compound & symmetry & theory & result \\
\hline
Ni(NO$_3$)$_2$·2H$_2$O & P2$_1$/c & r2SCAN+U+rVV10 & elastic constant (C11) 66.8 GPa; elastic constant (C12) 14.4 GPa; elastic constant (C13) 18.9 GPa; elastic constant (C22) 50.5 GPa; elastic constant (C23) 28.6 GPa; elastic constant (C33) 60.3 GPa \\
PdPt$_3$Ga$_4$ & R3 & r2SCAN & elastic constant (C15) -1.6 GPa \\
low-temperature orthorhombic lanthanum cuprate & - & r2SCAN & elastic constant (C11) 236 GPa; elastic constant (C12) 99.6 GPa; elastic constant (C13) 98.7 GPa; elastic constant (C22) 259 GPa; elastic constant (C23) 93.5 GPa; elastic constant (C33) 165 GPa \\
(NH$_4$)$_2$Mg$_3$(HPO$_4$)$_4$·8H$_2$O & P$\bar{1}$ & r2SCAN+rVV10 & elastic constant (C24) -8.2 GPa; elastic constant (C25) -1.6 GPa; elastic constant (C26) -6.7 GPa; elastic constant (C34) 6.4 GPa; elastic constant (C35) -7.0 GPa; elastic constant (C36) -4.7 GPa \\
Sc$_4$Ni$_2$In$_5$ & P2/m & r2SCAN & elastic constant (C11) 137 GPa; elastic constant (C12) 50.5 GPa; elastic constant (C13) 52.7 GPa; elastic constant (C22) 119 GPa; elastic constant (C23) 50.0 GPa; elastic constant (C33) 151 GPa \\
Rh$_2$AuZn$_3$ & Cmmm & r2SCAN & elastic constant (C11) 283 GPa; elastic constant (C12) 109 GPa; elastic constant (C13) 148 GPa; elastic constant (C22) 272 GPa; elastic constant (C23) 147 GPa; elastic constant (C33) 221 GPa \\
lead(II) sulfide & P2$_1$/m & r2SCAN+rVV10 & elastic constant (C44) 19.5 GPa; elastic constant (C55) 4.4 GPa; elastic constant (C66) 4.5 GPa; elastic constant (C15) -2.1 GPa; elastic constant (C25) 0.6 GPa; elastic constant (C35) 4.9 GPa \\
LiCd$_4$Ge$_5$O$_{14}$(OH) & P$\bar{1}$ & r2SCAN & elastic constant (C24) 7.2 GPa; elastic constant (C25) 0.7 GPa; elastic constant (C26) 5.3 GPa; elastic constant (C34) 20.5 GPa; elastic constant (C35) 7.8 GPa; elastic constant (C36) 5.1 GPa \\
Ca$_2$GeSi & Amm2 & r2SCAN & elastic constant (C44) 33.8 GPa; elastic constant (C55) 38.0 GPa; elastic constant (C66) 51.8 GPa \\
Ba$_5$SiSb$_2$ & Pnma & r2SCAN+rVV10 & elastic constant (C44) 21.9 GPa; elastic constant (C55) 14.2 GPa; elastic constant (C66) 21.4 GPa \\
CoVO$_4$ & C2/m & r2SCAN+U & elastic constant (C11) 365 GPa; elastic constant (C12) 103 GPa; elastic constant (C13) 105 GPa; elastic constant (C22) 443 GPa; elastic constant (C23) 86.1 GPa; elastic constant (C33) 293 GPa \\
pilsenite (Bi$_4$Te$_3$) & - & r2SCAN+rVV10 & elastic constant (C11) 78.1 GPa; elastic constant (C12) 20.4 GPa; elastic constant (C13) 25.8 GPa; elastic constant (C33) 41.3 GPa; elastic constant (C44) 30.2 GPa; elastic constant (C14) 16.6 GPa \\
RuAl12 & Im-3 & r2SCAN & elastic constant (C11) 182 GPa; elastic constant (C12) 60.9 GPa; elastic constant (C44) 75.5 GPa \\
TlAuH2Cl8 & P-1 & r2SCAN+rVV10 & elastic constant (C45) -2.2 GPa; elastic constant (C46) 0.1 GPa; elastic constant (C56) -1.6 GPa \\
Tb(SO$_4$)(OH) & P2$_1$/c & r2SCAN & elastic constant (C44) 42.1 GPa; elastic constant (C55) 36.3 GPa; elastic constant (C66) 50.5 GPa; elastic constant (C15) -3.6 GPa; elastic constant (C25) 3.8 GPa; elastic constant (C35) 2.0 GPa \\
CoRhTe4 & P2/m & r2SCAN+rVV10 & elastic constant (C44) 34.7 GPa; elastic constant (C55) 17.1 GPa; elastic constant (C66) 19.9 GPa; elastic constant (C15) -0.9 GPa; elastic constant (C25) -9.5 GPa; elastic constant (C35) 9.0 GPa \\
CaLa$_2$PdIn$_3$Ge$_2$ & Amm2 & r2SCAN & elastic constant (C11) 127 GPa; elastic constant (C12) 46.3 GPa; elastic constant (C13) 42.2 GPa; elastic constant (C22) 104 GPa; elastic constant (C23) 46.8 GPa; elastic constant (C33) 104 GPa \\
Ba3YB9O18 & P63/m & r2SCAN & elastic constant (C11) 157 GPa; elastic constant (C12) 56.6 GPa; elastic constant (C13) 27.8 GPa; elastic constant (C33) 56.5 GPa; elastic constant (C44) 18.4 GPa \\
BaCu2Ge2 & I4/mmm & r2SCAN & elastic constant (C11) 141 GPa; elastic constant (C12) 35.9 GPa; elastic constant (C13) 50.1 GPa; elastic constant (C33) 75.1 GPa; elastic constant (C44) 43.4 GPa; elastic constant (C66) 33.2 GPa \\
Cs$_4$PtP$_2$S$_8$ & P$\bar{1}$ & r2SCAN+rVV10 & elastic constant (C45) 0.3 GPa; elastic constant (C46) -0.2 GPa; elastic constant (C56) -1.6 GPa \\
CrWO$_4$ & P2$_1$/c & r2SCAN+U & elastic constant (C46) -47.3 GPa \\
marcasite chromium diantimonide & - & r2SCAN & elastic constant (C44) 30.0 GPa; elastic constant (C55) 52.6 GPa; elastic constant (C66) 62.9 GPa \\
YPtGa$_2$ & Cmcm & r2SCAN & elastic constant (C44) 66.5 GPa; elastic constant (C55) 90.1 GPa; elastic constant (C66) 51.2 GPa \\
Ba$_2$SrZn$_2$P$_4$ & C2/m & r2SCAN+rVV10 & elastic constant (C46) 11.6 GPa \\
Sr$_2$TiIrO$_6$ & Fm$\bar{3}$m & r2SCAN & elastic constant (C11) 352 GPa; elastic constant (C12) 118 GPa; elastic constant (C44) 83.5 GPa \\
NiAu$_5$ & C2/m & r2SCAN & elastic constant (C44) 42.5 GPa; elastic constant (C55) 30.0 GPa; elastic constant (C66) 41.6 GPa; elastic constant (C15) -19.9 GPa; elastic constant (C25) -2.0 GPa; elastic constant (C35) 23.3 GPa \\
PbBiO(PO4) & P-1 & r2SCAN & elastic constant (C24) 2.2 GPa; elastic constant (C25) 14.5 GPa; elastic constant (C26) -4.7 GPa; elastic constant (C34) -12.0 GPa; elastic constant (C35) -18.1 GPa; elastic constant (C36) 17.5 GPa \\
C$_{16}$H$_{17}$NO & P2$_1$ & r2SCAN+rVV10 & elastic constant (C44) 5.5 GPa; elastic constant (C55) 8.7 GPa; elastic constant (C66) 5.0 GPa; elastic constant (C15) -0.2 GPa; elastic constant (C25) 0.0 GPa; elastic constant (C35) -2.2 GPa \\
Ni8SiB2 & C2/m & r2SCAN & elastic constant (C44) 77.7 GPa; elastic constant (C55) 93.3 GPa; elastic constant (C66) 13.8 GPa; elastic constant (C15) -24.2 GPa; elastic constant (C25) 9.6 GPa; elastic constant (C35) -0.5 GPa \\
Sc$_3$Au$_2$Al$_4$ & C2/m & r2SCAN & elastic constant (C11) 172 GPa; elastic constant (C12) 71.1 GPa; elastic constant (C13) 48.4 GPa; elastic constant (C22) 217 GPa; elastic constant (C23) 64.6 GPa; elastic constant (C33) 167 GPa \\
PdTeI$_2$ & P$\bar{1}$ & r2SCAN+rVV10 & elastic constant (C45) 0.0 GPa; elastic constant (C46) 3.8 GPa; elastic constant (C56) -4.7 GPa \\
SrIrGaAl$_3$ & Pmma & r2SCAN & elastic constant (C44) 64.8 GPa; elastic constant (C55) 33.9 GPa; elastic constant (C66) 73.2 GPa \\